formula	symmetry	case	theory	remark	result	experiment
Pb2Zn2S3Se	P3m1, No. 156	-	AM05+U	-	hole mass (harmonic mean over directions) 0.737 m_e	-
Al7P4As2Sb	P1, No. 1	with the lattice vectors of Ga7P4As2Sb	DFT-PBE	-	hole mass (harmonic mean over directions) 0.354 m_e	-
K2S2O4ClF	Pm, No. 6	-	DFT (r2SCAN)	doubtful	hole mass (harmonic mean over directions) 0.659 m_e	-
GaS	P6_3mc, No. 186	-	DFT (LDA)	-	hole mass (harmonic mean over directions) 0.347 m_e	-
SnGeSi2O8	Imm2, No. 44	biaxially strained by +1% in the (010) plane	DFT (r2SCAN)	-	hole mass (harmonic mean over directions) 1.359 m_e	-
HgGaSeTe	C2, No. 5	-	AM05	-	hole mass (harmonic mean over directions) 0.599 m_e	-
Nb2O5	Pmm2, No. 25	-	DFT-PBE	-	hole mass (harmonic mean over directions) 1.972 m_e	-
zinc blende GaN	F-43m, No. 216	ε = +2.25% along [001], all other strain components zero	DFT (LDA)	-	hole mass (harmonic mean over directions) 0.320 m_e	unstrained GaN (phase not stated): hole mass 0.6 m_e (4 K)
Ga2PAs	P3m1, No. 156	biaxially strained by +3% in the (0001) plane	GLLB-SC	-	hole mass (harmonic mean over directions) 0.191 m_e	-
In2GaAlO6	Cm, No. 8	-	DFT-PBEsol	doubtful: the differences between the cells may be largely numerical noise or rounding	hole mass (harmonic mean over directions) 7.135 m_e	-
BaAlBO3F2	P-62c, No. 190	under uniaxial strain of -1.5% in the [0001] direction	WC	doubtful	hole mass (harmonic mean over directions) 4.008 m_e	-
K2Ge2Se5	P21/m	+4.5% shear strain between [001] and [010]	DFT-PBE	doubtful: the cell may not be fully relaxed	hole mass (harmonic mean over directions) 2.914 m_e; energy relative to the unstrained cell 0.343 meV/atom	-
ScYAlInO6	R3, No. 146	-	DFT-PBE	doubtful	hole mass (harmonic mean over directions) 2.634 m_e	-
MgSiTa2O8	P2, No. 3	-	DFT-PBE	-	hole mass (harmonic mean over directions) 1.868 m_e	-
Y2AlBN4	Cm	at 5 GPa	DFT-PBE	-	hole mass (harmonic mean over directions) 1.857 m_e	-
Cs2PbSe3	C2/m	on the lattice of Cs2SnSe3	DFT (r2SCAN)	doubtful	hole mass (harmonic mean over directions) 0.636 m_e	-